- YGaP2 in P-4m2: PBEsol (remark: doubtful: the cell is unstable against strain in DFT) C11 103.0 GPa, C12 29.11 GPa, C13 54.23 GPa, C33 116.9 GPa, C44 -17.08 GPa